hydroxyl-terminated α-Al2O3(0001) with 15.3 bridging OH groups per nm², etch step *Al + *OH + HF(g) + H2O(g) → *Al-F + H2O(g) + H2O(g) (HF turning OH into H2O, with H2O as the proton's relay), A = 1.37 nm² per surface cell / HSE06-D3(BJ)//r²SCAN+rVV10 (remark: not checked against measurements; a better way to the gas may need less; a lower path may exist; a surface atom is also pulled from its site) / overall barrier including desorption (largest rise from any state to a later one) 3.26 eV
α-cristobalite SiO2(101) with a single-silanol density of 4.9 nm⁻², reaction Ge-O-H* + Zr(NMe2)4 → Ge-O-Zr(NMe2)3* + HNMe2 (next cycle's ligand exchange; following O-H* + GeCl4 → O-GeCl3* + HCl and then O-GeCl3* + H2O → O-GeCl2(OH)* + HCl and then O-GeCl2(OH)* + H2O → O-GeCl(OH)2* + HCl and then O-GeCl(OH)2* + H2O → O-Ge(OH)3* + HCl; the grafted Ge is bonded to one O of the surface), lateral cell size 1.63 nm² / rev-vdW-DF2//r²SCAN+rVV10 (remark: r2SCAN+rVV10 missed its lab check on barriers; no saddle was found; the barrier from the intact adsorbed state is unknown) / overall energy barrier including desorption (largest rise from any state to a subsequent one) 0.57 eV